We ran r2SCAN+rVV10 on GaSbCl (P3̄m1) and found that its splitting between the top two valence bands at the VBM is 0.00 eV, its closest approach in energy of the next band to the lowest conduction band in the vicinity of the CBM is 0.37 eV, its closest approach in energy of the top valence band to the next lower band around the VBM is 0.00 eV and its average in-plane electron effective mass is 0.09 m_e.

We ran r2SCAN on FeOCl-type ZrNI and found that its splitting between the top two valence bands at the VBM is 0.24 eV, its closest approach in energy of the next band to the lowest conduction band in the vicinity of the CBM is 1.68 eV, its closest approach in energy of the top valence band to the next lower band around the VBM is 0.16 eV and its avg. in-plane m_h* from r2SCAN is 0.34 m_e.

When Li10Hf2MoN8 (P21) is calculated with r2SCAN, the splitting between the top two valence bands at the VBM is 0.01 eV and the closest approach in energy of the next band to the lowest conduction band in the vicinity of the CBM is 0.07 eV.

We ran r2SCAN on Ruddlesden-Popper Sr₂TiO₄ (I4/mmm) and found that its splitting between the top two valence bands at the VBM is 0.22 eV, its closest approach in energy of the next band to the lowest conduction band in the vicinity of the CBM is 0.76 eV and its closest approach in energy of the top valence band to the next lower band around the VBM is 0.13 eV.

When LaHgI₅ (Pm) is calculated with r2SCAN+rVV10, the splitting between the top two valence bands at the VBM is 0.28 eV, the closest approach in energy of the next band to the lowest conduction band in the vicinity of the CBM is 0.70 eV, the closest approach in energy of the top valence band to the next lower band around the VBM is 0.18 eV, the energy separation between the CBM and the opposite-spin conduction band edge is 0.00 eV, the splitting between the spin-up and spin-down valence band maxima is 0.00 eV and the average in-plane electron effective mass is 0.46 m_e.

We ran r2SCAN on CsMo₂SbO₈ (Pcc2) and found that its splitting between the top two valence bands at the VBM is 0.42 eV, its closest approach in energy of the next band to the lowest conduction band in the vicinity of the CBM is 0.00 eV, its closest approach in energy of the top valence band to the next lower band around the VBM is 0.23 eV, its energy separation between the CBM and the opposite-spin conduction band edge is 0.00 eV and its splitting between the spin-up and spin-down valence band maxima is 0.00 eV.

We ran r2SCAN on MgTiN₂ (Pmmn) and found that its splitting between the top two valence bands at the VBM is 0.12 eV, its closest approach in energy of the next band to the lowest conduction band in the vicinity of the CBM is 1.83 eV, its closest approach in energy of the top valence band to the next lower band around the VBM is 0.06 eV and its heavier-carrier mean m* is 0.40 m_e.

We ran r2SCAN+rVV10 on Cd₅Te₄Cl₂ (C2) and found that its splitting between the top two valence bands at the VBM is 0.02 eV, its closest approach in energy of the next band to the lowest conduction band in the vicinity of the CBM is 0.29 eV, its closest approach in energy of the top valence band to the next lower band around the VBM is 0.01 eV, its energy separation between the CBM and the opposite-spin conduction band edge is 0.00 eV and its splitting between the spin-up and spin-down valence band maxima is 0.00 eV.

When CaIn2Te3I2 (P3m1) is calculated with r2SCAN+rVV10, the splitting between the top two valence bands at the VBM is 0.61 eV, the closest approach in energy of the next band to the lowest conduction band in the vicinity of the CBM is 0.32 eV, the closest approach in energy of the top valence band to the next lower band around the VBM is 0.11 eV and the average in-plane electron effective mass is 0.41 m_e.

We ran r2SCAN+rVV10 on ThNCl (P4/nmm) and found that its splitting between the top two valence bands at the VBM is 0.88 eV, its closest approach in energy of the next band to the lowest conduction band in the vicinity of the CBM is 1.08 eV, its closest approach in energy of the top valence band to the next lower band around the VBM is 0.51 eV, its energy separation between the CBM and the opposite-spin conduction band edge is 0.00 eV and its splitting between the spin-up and spin-down valence band maxima is 0.00 eV.